DFT results

Within LAK on r²SCAN geometries, a Zn atom (bonded to 4 O; 3.28 Å from the defect) at an O vacancy (charge 0; the missing O was bonded to 2 Ga and 1 Zn; nearest metals Ga at 1.4 Å, Zn at 1.8 Å, Ga at 2.0 Å, Zn at 3.1 Å and Zn at 3.2 Å) in amorphous Ga-Zn mixed oxide with a molar Ga-to-Zn ratio of 1:1 (remark: such values missed their lab check; a learned potential made the glass) is found to have an electric quadrupole interaction constant C_Q(⁶⁷Zn) of -27.5 MHz.
Within HSE06 on r²SCAN geometries, B substituting for C at the C core of a 90° Shockley partial in cubic SiC (F-43m) (Burgers vector 1/6⟨112⟩, line along ⟨110⟩, glide plane (111), core structure: glide set, with the double-period reconstruction, one defect per 12.3 Å of line) (remark: the same calculation in r2SCAN missed its lab check in Si) is found to have a dislocation binding energy with the Fermi level at the middle of the band gap, positive if attractive, defect charge -1 in the bulk and 0 at the dislocation core of 1.63 eV, a segregation energy to the dislocation for charge state +1, sign chosen so that positive means attraction of 3.01 eV, a segregation energy to the dislocation for charge state 0, sign chosen so that positive means attraction of 2.07 eV and a segregation energy to the dislocation for charge state -1, sign chosen so that positive means attraction of 1.41 eV.